First-principles data

Compound & Case & Method & Remark & Result \\
\hline
hydroxylated alpha-Al$_2$O$_3$ (0001) carrying 15.3 × 10¹⁴ bridging OH/cm² & band of the bend of CH bonded to two C and Hf (the 2nd highest in wavenumber of 8 such; one mode per cell) at the reacting site after the step O-H* + Hf(MeCp)2Me(OMe) → O-Hf(MeCp)2(OMe)* + CH4, A$_{cell}$ = 1.4 nm² & rev-vdW-DF2 & not checked against measurements; the product may have lower forms & infrared intensity (per cell, field normal to the surface) 0.2 km/mol \\
clean (2 × 1) Si(001) surface & band of the Si-H stretch of SiH3 bonded to Si (mixed with the symmetric Si-H stretch of SiH2 bonded to Ge and Si; 3 modes per cell) at the reacting site after the step Si2H6(g) → Si2H5* + H* (at neighbouring atoms of two dimers in one row (bare Si and bare Ge)), A$_{cell}$ = 2.4 nm² & r2SCAN+rVV10 & not checked against measurements; this method's intensities are noisy on Si and Ge, and weak ones by twofold or more; the product may have lower forms & infrared intensity (per cell, field normal to the surface) 63 km/mol \\
α-cristobalite SiO$_2$(101) with a single-silanol density of 4.9 nm⁻² & band of the bend of OH bonded to Si (mixed with the Si-O stretch of OH bonded to Si; 6 modes per cell) at the reacting site after the step O-H* + MoOCl4 → O-MoOCl3* + HCl, A$_{cell}$ = 1.6 nm² & PBEsol & not checked against measurements; the product may have lower forms; rough, from few k-points & infrared intensity (per cell, summed over both in-plane directions) 410 km/mol \\
(0001) surface of β-Si$_3$N$_4$ bearing 6.0 NH$_2$ and 6.0 NH per square nanometer & band of the skeletal bend at CH bonded to two C and Hf (mixed with the bend of CH bonded to two C and Hf; 2 modes per cell) at the reacting site after the step N-H* + Hf(MeCp)2Me(OMe) → N-Hf(MeCp)2(OMe)* + CH4, A$_{cell}$ = 1.5 nm² & PBEsol & not checked against measurements; the product may have lower forms & infrared intensity (per cell, field normal to the surface) 0.9 km/mol \\
hydroxylated monoclinic HfO$_2$(-111) slab carrying 2.3 terminal OH groups, 2.3 bridging OH groups and 2.3 H$_2$O molecules per square nanometer & band of the O-H stretch of hydrogen-bonded OH bonded to two Hf (3 modes per cell), A$_{cell}$ = 1.3 nm² & r2SCAN+rVV10 & not checked against measurements & infrared intensity (per cell, field normal to the surface) 43 km/mol \\